formula	system	theory	remark	baseline mean ICOHP per surviving Si–Si back bond, prior to modification, surface Si that goes on to bond 1 added H [eV]	final-state average ICOHP of the unbroken back bonds to Si of surface Si atoms having 1 added H neighbors [eV]
Si(110), each top Si atom capped by one H, after adsorption of 4.8 HCl nm⁻²	surface unit cell of 1.25 nm²	r2SCAN+rVV10	a rebuilt layer, which a real surface needn't reach; from a provisional projection	-5.53	-5.62